DFT results

| Formula | Symmetry | Theory | Remark | Near-Fermi-level density of states (DOS, window half-width ≈ 0.2 eV) [states/eV per atom] |
|---|---|---|---|---|
| SrAl2Si2 | P-3m1 | PBEsol | - | 0.146 |
| rock salt silver(I) fluoride | - | PBE+D3 | doubtful | 0.165 |